DFT results

compound, symmetry, case, functional, remark, result
amorphous Al₂O₃ with 7.2 OH/nm², -, "reaction O-H* + MoCl5 → O-MoCl4* + HCl at a full inhibitor layer of butyltrihydroxysilane (bound by Si(nBu)(OH)3 + OH* → SiC4H11O3* + H2O; 3.6 per nm²), less one molecule per cell,, 1.11 nm² cell, gas at 10 Pa", transition-state theory on r²SCAN+rVV10, "not checked against measurements; a product has no bond to the surface, and might desorb; an unconfirmed saddle; one patch of a glass that a learned potential made; the reference layer relaxed to a lower form; the separated products may be too high; the slab has a lower form; with estimated vibrations", "log10 of the net rate per site in s⁻¹, ignoring competing reactions (250 °C) 4.1; log10 of the net rate per site in s⁻¹, ignoring competing reactions (400 °C) 4.1; log10 of the net rate per site in s⁻¹, ignoring competing reactions (550 °C) 4.0"
"bare (010) surface of NiSi (space group Pnma, b < a and b < c)", -, "C atom (bonded to H and 2 O, and to Si of the surface) of intact adsorbed HCOOH, coverage 0.89 per nm²", PBEsol ΔSCF on r²SCAN+rVV10 geometries, "its lab check passed, but had no case like this; the thin slab distorts; the surface is metastable, as it has a lower form", "core-level C 1s binding energy (from the Fermi level, calibrated to one measured line) 286.80 eV"
the aqueous oxidation of the Si-Si bond of SiH2(SiH3)-SiH3 (a cluster model of silicon) by H2O2 with H3O⁺, -, "3 further explicit waters, etchant at 1 mol/L, its parts already together, one-step oxidation", ωB97M-V/SMD//B3LYP-D4, "this method missed its lab check; probably too high, as this functional overestimates saddles with a long O-O bond", "Gibbs energy of the transition state relative to the separated reactants (2 Si-O bonds form, Si-Si breaks, O-O breaks and 2 H transfers, 25 °C) 140.3 kJ/mol"
decomposition of surface-bound SiCl₃ to surface-bound SiCl₂ and chlorine adatom on W(110), -, -, rev-vdW-DF2, not checked against measurements, reaction energy (each species adsorbed separately) -0.83 eV
decomposition of surface-bound CH₂ICO to surface-bound CHICO and hydrogen adatom on Ru(0001), -, -, harmonic transition-state theory on RPBE//rev-vdW-DF2, "only an estimate, as no saddle converged; a reactant or product has no intact minimum", "log10 of the backward rate constant in s⁻¹ (300 °C, per site at unit coverages) 7.5"
Si3 Ti5, P6₃/mcm, Cl at the Si position, r2SCAN meta-GGA, not checked against measurements, "formation energy relative to that of Cl's most stable site (extreme Ti-rich limit, where a native defect costs no energy) 0.32 eV; formation energy relative to that of Cl's most stable site (extreme Si-rich limit, where a native defect costs no energy) 2.94 eV; formation energy relative to that of Cl's most stable site (chemical potentials midway between their two extremes) 1.63 eV"
Lu3Ru, Pnma, "r2SCAN structure, axes c < a < b", PBEsol + Boltzmann transport with a constant mean free path, not checked against measurements, "transverse orbital magnetoresistance Δρ/ρ (averaged over three axes, with field times mean free path at 100 T nm) 4.1 %; transverse orbital magnetoresistance Δρ/ρ (averaged over three axes, with field times mean free path at 1000 T nm) 100 %; longitudinal orbital magnetoresistance Δρ/ρ (averaged over three axes, with field times mean free path at 100 T nm) 2.2 %; longitudinal orbital magnetoresistance Δρ/ρ (averaged over three axes, with field times mean free path at 1000 T nm) 46 %"
Ge2 Ni2 Y1, I4/mmm, "(100) top surface, current along [010], single crystal with fully diffuse surfaces", r²SCAN + a Boltzmann size-effect model, not checked against measurements; its bulk resistivity comes from a calculation that missed its lab check, thin-film resistivity at 295 K (5 nm thick) 42.6 μΩ cm; thin-film resistivity at 295 K (10 nm thick) 35.7 μΩ cm; thin-film resistivity at 295 K (20 nm thick) 32.1 μΩ cm